{"compound": "Al2 Fe1 La3 O9", "space_group": "P4/mmm", "method": "CHGNet 0.3.0 (machine-learned potential)", "lowest optical phonon at the zone centre (negative if imaginary) [cm⁻¹]": -96.95}